{"formula": "Hf2VSe4Te2", "sg": "P3m1, no. 156", "xc": "PBEsol", "density of states N(E) averaged over approximately E_F ± 0.2 eV [states/eV per atom]": 0.398, "spin polarization near E_F [%]": 58.75, "highest spin moment of any atom [μ_B]": 1.772}
{"formula": "TiTa2Mn", "sg": "P4/mmm", "xc": "MS1", "density of states N(E) averaged over approximately E_F ± 0.2 eV [states/eV per atom]": 0.880, "avg. Fermi velocity v_F [10⁵ m/s]": 4.236}
{"formula": "Ti2WNbRu4", "sg": "P4/mmm, no. 123", "xc": "PBEsol", "density of states N(E) averaged over approximately E_F ± 0.2 eV [states/eV per atom]": 1.332}
{"formula": "3R-niobium(IV) selenide", "sg": "R3m, no. 160", "xc": "GFN1-xTB (tight binding)", "remark": "doubtful: it relaxed to a cell whose proportions differ from the given one's by over 8%", "density of states N(E) averaged over approximately E_F ± 0.2 eV [states/eV per atom]": 1.495, "avg. Fermi velocity v_F [10⁵ m/s]": 1.234}
{"formula": "RuNiMgGa", "sg": "F-43m", "xc": "rVV10", "density of states N(E) averaged over approximately E_F ± 0.2 eV [states/eV per atom]": 0.438, "avg. Fermi velocity v_F [10⁵ m/s]": 5.167, "VRH shear modulus G [GPa]": 68.97, "E_VRH [GPa]": 177.9, "C11 [GPa]": 207.9, "C12 [GPa]": 107.6}
{"formula": "Ti3Mo2Al", "sg": "P4/mmm, no. 123", "xc": "TPSS", "density of states N(E) averaged over approximately E_F ± 0.2 eV [states/eV per atom]": 1.015}
{"formula": "CoPdNi4", "sg": "P3m1, no. 156", "case": "uniaxial strain ε = +2.4% along [11-20]", "xc": "SCAN+rVV10", "density of states N(E) averaged over approximately E_F ± 0.2 eV [states/eV per atom]": 1.090, "spin polarization near E_F [%]": -71.62, "highest spin moment of any atom [μ_B]": 1.996}
{"formula": "GeSn", "sg": "Pmma", "case": "on the lattice of SiSn", "xc": "MS0", "density of states N(E) averaged over approximately E_F ± 0.2 eV [states/eV per atom]": 0.057}
{"formula": "V3Mo2", "sg": "I4/mmm, no. 139", "xc": "LDA", "density of states N(E) averaged over approximately E_F ± 0.2 eV [states/eV per atom]": 0.987}
{"formula": "HfIrAu2", "sg": "P4/mmm", "xc": "HSE06", "density of states N(E) averaged over approximately E_F ± 0.2 eV [states/eV per atom]": 0.503, "avg. Fermi velocity v_F [10⁵ m/s]": 4.300}
{"formula": "TiVNb2N2", "sg": "Imm2", "xc": "r2SCAN+SOC", "density of states N(E) averaged over approximately E_F ± 0.2 eV [states/eV per atom]": 0.679}
{"formula": "ordered Sn0.4Ge0.2Si0.4", "sg": "R-3m, no. 166", "case": "(0001) in-plane biaxial strain of +0.8%", "xc": "PBEsol", "density of states N(E) averaged over approximately E_F ± 0.2 eV [states/eV per atom]": 0.133, "E(ε) − E(0) [meV atom⁻¹]": 1.306, "mean in-plane normal stress in the tension-positive convention [GPa]": 0.951}
{"formula": "Mg2EuAs2", "sg": "P-3m1, no. 164", "case": "(0001) in-plane biaxial strain of -1.5%", "xc": "PBEsol+SOC", "density of states N(E) averaged over approximately E_F ± 0.2 eV [states/eV per atom]": 1.001, "highest spin moment of any atom [μ_B]": 6.535, "maximum absolute site-resolved orbital moment m_orb [μ_B]": 0.302}
{"formula": "AuNi2Sn", "sg": "P4/mmm, no. 123", "xc": "LDA", "density of states N(E) averaged over approximately E_F ± 0.2 eV [states/eV per atom]": 0.556, "avg. Fermi velocity v_F [10⁵ m/s]": 3.921}
{"formula": "ruthenium oxide", "sg": "P4_2/mnm, no. 136", "case": "uniaxial strain ε = +1% along [100]", "xc": "r2SCAN+SOC", "density of states N(E) averaged over approximately E_F ± 0.2 eV [states/eV per atom]": 0.507, "E(ε) − E(0) [meV atom⁻¹]": 0.319, "uniaxial stress (tension positive) [GPa]": 1.016}
{"formula": "ordered Sn0.5Ge0.5Pb3", "sg": "P3m1, no. 156", "xc": "MS1", "density of states N(E) averaged over approximately E_F ± 0.2 eV [states/eV per atom]": 0.272}
{"formula": "Ti2ZnPb", "sg": "P4/mmm, no. 123", "xc": "LDA", "density of states N(E) averaged over approximately E_F ± 0.2 eV [states/eV per atom]": 0.775, "avg. Fermi velocity v_F [10⁵ m/s]": 3.581}
{"formula": "NbAuAl", "sg": "I4mm, no. 107", "xc": "LDA", "density of states N(E) averaged over approximately E_F ± 0.2 eV [states/eV per atom]": 0.579, "avg. Fermi velocity v_F [10⁵ m/s]": 3.791}
{"formula": "rhombohedral trinickel carbide", "case": "(0001) in-plane biaxial strain of -1.2%", "xc": "r2SCAN", "density of states N(E) averaged over approximately E_F ± 0.2 eV [states/eV per atom]": 0.629, "E(ε) − E(0) [meV atom⁻¹]": 2.669, "mean in-plane normal stress in the tension-positive convention [GPa]": -3.773}
{"formula": "BaTaO3", "sg": "Pm-3m, no. 221", "case": "fixed BaScO3 cell", "xc": "HSE06", "density of states N(E) averaged over approximately E_F ± 0.2 eV [states/eV per atom]": 0.211}
{"formula": "FrPtH2", "sg": "Cmcm, no. 63", "xc": "PBEsol", "remark": "doubtful: the k-mesh, or the interpolation on it, may be too coarse", "density of states N(E) averaged over approximately E_F ± 0.2 eV [states/eV per atom]": 0.163}
{"formula": "iron monosilicide", "sg": "Pm-3m, no. 221", "xc": "TPSS", "density of states N(E) averaged over approximately E_F ± 0.2 eV [states/eV per atom]": 0.309, "avg. Fermi velocity v_F [10⁵ m/s]": 1.606}
{"formula": "BaSrPtCl", "sg": "P2_1/m, no. 11", "xc": "PBEsol", "density of states N(E) averaged over approximately E_F ± 0.2 eV [states/eV per atom]": 0.384, "VRH shear modulus G [GPa]": 14.72, "E_VRH [GPa]": 38.74, "Hill-averaged Poisson ratio": 0.316, "longitudinal wave speed c_L in a polycrystal [km/s]": 2.925, "v_t (polycrystal) [km/s]": 1.516}
{"formula": "CdY2Ag", "sg": "P4/mmm, no. 123", "case": "(001) in-plane biaxial strain of +2.4%", "xc": "WC", "density of states N(E) averaged over approximately E_F ± 0.2 eV [states/eV per atom]": 0.932, "avg. Fermi velocity v_F [10⁵ m/s]": 3.008, "mean in-plane normal stress in the tension-positive convention [GPa]": 1.883}
{"formula": "W5Ru3", "sg": "Cmmm", "xc": "SCAN+rVV10", "density of states N(E) averaged over approximately E_F ± 0.2 eV [states/eV per atom]": 0.514}
{"formula": "LaCo3Pd2", "sg": "Cmmm, no. 65", "case": "uniaxial strain ε = -3% along [010]", "xc": "r2SCAN", "density of states N(E) averaged over approximately E_F ± 0.2 eV [states/eV per atom]": 0.806, "spin polarization near E_F [%]": -65.60, "highest spin moment of any atom [μ_B]": 1.952, "E(ε) − E(0) [meV atom⁻¹]": 4.709, "uniaxial stress (tension positive) [GPa]": -3.524}
{"formula": "Pd4Au4Ge", "sg": "I4/mmm, no. 139", "xc": "PBEsol", "density of states N(E) averaged over approximately E_F ± 0.2 eV [states/eV per atom]": 0.407, "VRH shear modulus G [GPa]": 38.39, "E_VRH [GPa]": 107.3, "C11 [GPa]": 270.5, "C12 [GPa]": 121.7, "C13 [GPa]": 150.7}
{"formula": "Ti4ZnC2Sb", "sg": "P-6m2", "xc": "r2SCAN", "density of states N(E) averaged over approximately E_F ± 0.2 eV [states/eV per atom]": 0.481}
{"formula": "V2MoCr", "sg": "F-43m, no. 216", "case": "(001) in-plane biaxial strain of +1.5%", "xc": "r2SCAN", "density of states N(E) averaged over approximately E_F ± 0.2 eV [states/eV per atom]": 0.908, "avg. Fermi velocity v_F [10⁵ m/s]": 4.731, "E(ε) − E(0) [meV atom⁻¹]": 6.838, "mean in-plane normal stress in the tension-positive convention [GPa]": 5.631}
{"formula": "TiMoCo2", "sg": "Cmmm, no. 65", "xc": "r2SCAN", "density of states N(E) averaged over approximately E_F ± 0.2 eV [states/eV per atom]": 0.995, "avg. Fermi velocity v_F [10⁵ m/s]": 3.567, "orientationally averaged unscreened plasma frequency [eV]": 5.609, "bulk resistivity × MFP, directional mean [10⁻¹⁶ Ω m²]": 6.444}
{"formula": "TiZnAl2", "sg": "I4/mmm", "xc": "HSE06", "density of states N(E) averaged over approximately E_F ± 0.2 eV [states/eV per atom]": 0.602, "avg. Fermi velocity v_F [10⁵ m/s]": 5.053}
{"formula": "TiCrNiAl", "sg": "F-43m, no. 216", "case": "uniaxial strain ε = +2.4% along [001]", "xc": "LDA", "density of states N(E) averaged over approximately E_F ± 0.2 eV [states/eV per atom]": 1.741, "avg. Fermi velocity v_F [10⁵ m/s]": 1.556, "spin polarization near E_F [%]": -52.16, "highest spin moment of any atom [μ_B]": 2.527}